Task: estimate the HSE06+D3(BJ) result for a neutral sulfur antisite on the selenium site (S_Se) (site 2 of 2) in In3Se2S (space group C2/m, #12) (36-atom supercell, referenced to the pure elements) (remark: doubtful: it includes the strain energy of another functional's geometry).
Answer: energy of formation -0.1 eV

Task: estimate the rMS-RPBEl result for Nb2TiSnS4Se4 (space group C2/m, #12).
Answer: average DOS within approximately ±0.4 eV of the Fermi level 0.356 states/eV per atom

Task: estimate the DFT-PBEsol result for a neutral iridium vacancy (V_Ir) in IrAl5 (space group I4/mcm, #140) (calculated in a cell of 48 atoms).
Answer: average DOS within approximately ±0.4 eV of the Fermi level 0.343 states/eV per atom

Q: What does DFT (LDA) give for Sc3GaO (space group Cmcm, #63) (remark: doubtful: it includes the strain energy of another functional's geometry)?
A: The enthalpy of formation is -1.7 eV per atom.

Q: What does DFT-r2SCAN give for LaYFe2CSi2 (space group Cm)?
A: The average DOS within approximately ±0.4 eV of the Fermi level is 0.465 states/eV per atom, the G_VRH is 66.13 GPa, the aggregate Young's modulus Y (VRH) is 164.1 GPa, the ΔH_mix relative to Y2Fe2CSi2 (C2/m) and La2Fe2CSi2 (C2/m) is 29.92 meV per atom, the Voigt-Reuss-Hill Poisson ratio ν_VRH is 0.241 and the longitudinal wave speed cL in a polycrystal is 5.757 km s⁻¹.

Q: What does DFT-HSE06 give for a (101) film of Rh5Zn (about 10 Å thick ({331} on the underlying cubic axes), with Ir for the outermost Rh)?
A: The work function is 5.0 eV.

Task: estimate the DD-RSH-CAM result for Rb substituting for Sr in SrAl4O7 (space group C2/c) (1 in 4).
Answer: calculated occupied-unoccupied gap 5.168 eV, total spin magnetic moment of the cell 1 Bohr magnetons and max. atomic spin moment ms 0.750 Bohr magnetons

Q: What does DFT-HSE06 give for a neutral oxygen interstitial defect (O_i) in Pt7Ni (space group Fm-3m, #225) (calculated in a cell of 32 atoms) (remark: doubtful: the cells may be in different spin or electronic states, so their differences needn't come from the stated change)?
A: The average DOS within approximately ±0.4 eV of the Fermi level is 0.674 states/eV per atom, the near-EF spin polarization is -13.59 %, the total spin magnetic moment of the cell is 12.23 Bohr magnetons and the max. atomic spin moment ms is 1.520 Bohr magnetons.